DFT results

Si39C41 (P-4, no. 81); r²SCAN; electronic permittivity by r2SCAN 6.57
Ba3HfO6 (P2/m, no. 10); r²SCAN; electronic permittivity by r2SCAN 3.84
BiMgZnVO6 (P21/m); r²SCAN; electronic permittivity by r2SCAN 4.11
Ca3CdO4 (I4/mmm); r²SCAN; electronic permittivity by r2SCAN 3.99
TmNaRb2F6 (I4/m, no. 87); r²SCAN; electronic permittivity by r2SCAN 2.06
Cd2Ta2O7 (cadmium pyrotantalate) (Fd-3m, no. 227); r²SCAN; electronic permittivity by r2SCAN 5.14
TlF3 (thallium(III) fluoride) (Pnma, no. 62); r²SCAN; electronic permittivity by r2SCAN 3.46
AlAsSe3 (C2/m, no. 12); r²SCAN; electronic permittivity by r2SCAN 5.83
ordered CuIn0.5Ga0.5S2 (I-42m, no. 121); r²SCAN; electronic permittivity by r2SCAN 7.92
Li3Zn2Be2Al3S10 (P1); r²SCAN; electronic permittivity by r2SCAN 4.49
Na4CuSc2In3ZrS12 (C2/m); r²SCAN; electronic permittivity by r2SCAN 6.67
HfZrFe2Ru2Si2 (P-4m2); r²SCAN; electronic permittivity by r2SCAN 26.03
MgCd2ZnS4 (I-4); r²SCAN; electronic permittivity by r2SCAN 4.97
LiAlC (Pnma); r²SCAN; electronic permittivity by r2SCAN 6.76
TaLa3S7 (P6_3, no. 173); r²SCAN; electronic permittivity by r2SCAN 6.70
SrCa2Sn3Te6 (P-3m1); r²SCAN; electronic permittivity by r2SCAN 11.03